DFT results

When Si–N bond cleavage by aqueous HF2⁻ in the silicon nitride cluster model Si(NH2)F2-N(SiH3)2 (3 added explicit waters, c(etchant) = 1 mol/L, along the associative path) is calculated with LC-ωPBE-D3(BJ)/SMD//B3LYP-D4 (remark: this method missed its lab check; the change with temperature is unreliable; probably overstates the barrier, as another protonated group would leave first; ωB97M-V's Si-N barriers are far below those from measured etch rates), the log₁₀(k_TST/s⁻¹) per bond (80 °C, [etchant] = 1 M) is 3.2.
When the reaction of the OH⁻ anion with GaF2(H2O)–OGa(OH)2(H2O) (model compound for Ga2O3) that cleaves the Ga–O linkage in water (1 M etchant, +3 explicit H2O, hydrolytic cleavage) is calculated with r2SCAN-D4/SMD//B3LYP-D4 (remark: this method missed its lab check; the change with temperature is unreliable; the metal has fewer neighbors than in many solids, so may react far more easily than its film; the metal may hold too few waters; ωB97M-V's barriers on metals are below measured ones; forms with a further bridge, which can be much lower, were left out), the log₁₀(k_TST/s⁻¹) per bond (80 °C, [etchant] = 1 M) is 8.5.
When the aqueous cleavage of the Zn-O bond of Zn(OH)(H2O)2-OSn(OH)3 (a cluster model of an oxide of In, Ga, Zn or Sn, such as IGZO or ITO) by HF2⁻ (3 further explicit waters, etchant at 1 mol/L, a path on which the metal first binds the new group) is calculated with LC-ωPBE-D3(BJ)/SMD//B3LYP-D4 (remark: this method missed its lab check; the change with temperature is unreliable; the metal has fewer neighbors than in many solids, so may react far more easily than its film; the metal may hold too few waters; ωB97M-V's barriers on metals are below measured ones; forms with a further bridge, which can be much lower, were left out), the log₁₀(k_TST/s⁻¹) per bond (80 °C, [etchant] = 1 M) is 6.8.
We ran LC-ωPBE-D3(BJ)/SMD//B3LYP-D4 on the aqueous cleavage of the Si-O bond of SiF3-OAs(OH)2 (a cluster model of arsenic-doped oxide) by HF (3 further explicit waters, etchant at 1 mol/L, associative path) (remark: this method missed its lab check; the change with temperature is unreliable) and found that its log₁₀(k_TST/s⁻¹) per bond (80 °C, [etchant] = 1 M) is 4.5.
When the aqueous cleavage of the Sn-O bond of Sn(OH)3-OGa(OH)2(H2O) (a cluster model of an oxide of In, Ga, Zn or Sn, such as IGZO or ITO) by HF (plus 3 explicit H2O, etchant conc. 1 M, route beginning with attachment of the incoming group to the metal) is calculated with LC-ωPBE-D3(BJ)/SMD//B3LYP-D4 (remark: this method missed its lab check; the change with temperature is unreliable; the metal has fewer neighbors than in many solids, so may react far more easily than its film; the metal may hold too few waters; ωB97M-V's barriers on metals are below measured ones; forms with a further bridge, which can be much lower, were left out), the log₁₀(k_TST/s⁻¹) per bond (80 °C, [etchant] = 1 M) is 4.5.
We ran r2SCAN-D4/SMD//B3LYP-D4 on the aqueous cleavage of the Si-Si bond of SiH-Si under the dimer of a nine-atom cage cut from Si(100) and capped with H (a cluster model of silicon) by water (3 further explicit waters, in pure water, direct path with no adduct) (remark: this method missed its lab check; the change with temperature is unreliable) and found that its log₁₀(k_TST/s⁻¹) per bond (pure H₂O, 80 °C) is -6.9 and its log₁₀(k_TST/s⁻¹) per bond (pure H₂O, 160 °C) is -4.8.
When Sn–O bond cleavage in Sn(OH)3-OSn(OH)3 (a cluster model of SnO2) by H2SO4 in aqueous solution (route starting with metal binding of the new group, in 1 M pre-associated etchant with 3 extra explicit solvent waters) is calculated with LC-ωPBE-D3(BJ)/SMD//B3LYP-D4 (remark: this method missed its lab check; the change with temperature is unreliable; the metal has fewer neighbors than in many solids, so may react far more easily than its film; the metal may hold too few waters; ωB97M-V's barriers on metals are below measured ones; forms with a further bridge, which can be much lower, were left out), the log10 of the pseudo-first-order Eyring rate constant per bond in s⁻¹ at 80 °C and 1 mol/L preassociated etchant is 5.0 and the log10 of the pseudo-first-order Eyring rate constant per bond in s⁻¹ at 160 °C and 1 mol/L preassociated etchant is 6.5.
When the aqueous-phase reaction of H3PO4 with Si(SiH3)(OH)2-SiH3 (Si cluster model) that breaks the Si-Si bond (direct reaction in 1 M etchant without forming an adduct, 3 extra explicit solvent waters) is calculated with LC-ωPBE-D3(BJ)/SMD//B3LYP-D4 (remark: this method missed its lab check; the change with temperature is unreliable), the log₁₀(k_TST/s⁻¹) per bond (80 °C, [etchant] = 1 M) is -4.7 and the log₁₀(k_TST/s⁻¹) per bond (160 °C, [etchant] = 1 M) is -3.5.
When the aqueous cleavage of the Si-Cl bond of Si(OSiH3)3-Cl (a cluster model of SiO2 with leftover Cl) by F⁻ (3 added explicit waters, c(etchant) = 1 mol/L, along the associative path) is calculated with ωB97M-V/C-PCM//B3LYP-D4 (remark: this method missed its lab check; the change with temperature is unreliable; rough, as its top isn't a saddle), the log₁₀(k_TST/s⁻¹) per bond (80 °C, [etchant] = 1 M) is 3.9.
When the aqueous cleavage of the Si-Cl bond of Si(SiH3)3-Cl (a cluster model of silicon after a halogen's etch) by water (helped by F⁻) (direct reaction in 1 M etchant without forming an adduct, 3 extra explicit solvent waters) is calculated with r2SCAN-D4/SMD//B3LYP-D4 (remark: this method missed its lab check; the change with temperature is unreliable; rough, as its top isn't a saddle), the log₁₀(k_TST/s⁻¹) per bond (80 °C, [etchant] = 1 M) is 4.4.
We ran PBE0-D3(BJ)/SMD//B3LYP-D4 on the aqueous cleavage of the Si-O bond of SiF2-O in the ring SiF2O(SiH2O)3 (a cluster model of SiO2) by OH⁻ (3 further explicit waters, etchant at 1 mol/L, associative path) (remark: this method missed its lab check; the change with temperature is unreliable) and found that its log₁₀(k_TST/s⁻¹) per bond (80 °C, [etchant] = 1 M) is 4.4.
We ran ωB97M-V/C-PCM//B3LYP-D4 on H3O⁺-mediated Si–N bond hydrolysis in Si(OH)3–NHSi(CH3)3 (SiCN cluster model) in aqueous solution (3 added explicit waters, c(etchant) = 1 mol/L, along the associative path) (remark: this method missed its lab check; the change with temperature is unreliable; ωB97M-V's Si-N barriers are far below those from measured etch rates) and found that its log₁₀(k_TST/s⁻¹) per bond (80 °C, [etchant] = 1 M) is 4.8 and its log₁₀(k_TST/s⁻¹) per bond (160 °C, [etchant] = 1 M) is 4.3.
When the aqueous cleavage of the Si-N bond of Si(OH)2-NH in the ring Si(OH)2NH(SiH2NH) (a cluster model of silicon nitride) by OH⁻ (3 further explicit waters, etchant at 1 mol/L, associative path) is calculated with ωB97M-V/C-PCM//B3LYP-D4 (remark: this method missed its lab check; the change with temperature is unreliable; ωB97M-V's Si-N barriers are far below those from measured etch rates), the log₁₀(k_TST/s⁻¹) per bond (80 °C, [etchant] = 1 M) is 5.4.
When the hydrolysis of the Si–Cl bond of Si(OH)3-Cl in water (microsolvated by 3 additional waters, in pure water, associative channel) is calculated with DLPNO-CCSD(T)/CBS//B3LYP-D4 plus ωB97M-V/SMD solvation (remark: this method missed its lab check; the change with temperature is unreliable), the log₁₀(k_TST/s⁻¹) per bond (pure H₂O, 80 °C) is 5.0 and the log₁₀(k_TST/s⁻¹) per bond (pure H₂O, 160 °C) is 4.9.
We ran PBE0-D3(BJ)/SMD//B3LYP-D4 on Ga–P bond cleavage in Ga(OH)2(H2O)-PH2 (a cluster model of GaP) by H3PO4 in aqueous solution (plus 3 explicit H2O, etchant conc. 1 M, route beginning with attachment of the incoming group to the metal) (remark: this method missed its lab check; the change with temperature is unreliable; the metal has fewer neighbors than in many solids, so may react far more easily than its film; the metal may hold too few waters; ωB97M-V's barriers on metals are below measured ones) and found that its log₁₀(k_TST/s⁻¹) per bond (80 °C, [etchant] = 1 M) is 3.9 and its log₁₀(k_TST/s⁻¹) per bond (160 °C, [etchant] = 1 M) is 5.4.
We ran LC-ωPBE-D3(BJ)/SMD//B3LYP-D4 on the aqueous cleavage of the Al-O bond of Al(OH)F(H2O)-OAl(OH)2(H2O) (a cluster model of Al2O3) by H2O2 (keeping its O-O bond) (3 further explicit waters, etchant at 1 mol/L, a path on which the metal first binds the new group) (remark: this method missed its lab check; the change with temperature is unreliable; the metal has fewer neighbors than in many solids, so may react far more easily than its film; the metal may hold too few waters; ωB97M-V's barriers on metals are below measured ones; forms with a further bridge, which can be much lower, were left out) and found that its log₁₀(k_TST/s⁻¹) per bond (80 °C, [etchant] = 1 M) is 6.5.